First-principles data

SnPbTe2 [P4/mmm], 1 + 1 superlattice by r²SCAN -> cell volume per atom 33.7 Å^3/atom